formula & symmetry & method & ε1 at 633 nm & imaginary relative permittivity (2nk) at 633 nm \\
\hline
GaTa3 & Cmcm & r²SCAN & 1.3 & 28 \\
Ga6Fe6Sc & Immm & r²SCAN & -1.0 & 21 \\
Ir2CeB2C & I4/mmm & r²SCAN & 1.9 & 22 \\
Cu3Ti2Si & P6_3/mmc & r²SCAN & 1.5 & 21 \\
LaMgPdAg & R3m & r²SCAN & -5.8 & 10 \\
NiY2P & Amm2 & r²SCAN & 5.5 & 16 \\
CuPt4Y2As3 & P-4m2 & r²SCAN & 2.8 & 16 \\
InMnCu2S4 & I-42m & r²SCAN & 5.0 & 0.70 \\
Sn3CuRh4Sr2 & P-4m2 & r²SCAN & -3.2 & 17 \\
La2Ni3RhGa4 & P-4m2 & r²SCAN & -4.2 & 21 \\
Hf3Zn3N & Fd-3m & r²SCAN & 0.38 & 20 \\
SnPtPdSc & F-43m & r²SCAN & -7.1 & 12 \\